DFT results

HfTiO4 [P-4m2] by LDA+U -> volume 10.1 Å³/atom